DFT results

Sc4C2SbAs (No. 38) | OFR2 | density of states within about 0.4 eV of the Fermi level: 0.293 states/eV per atom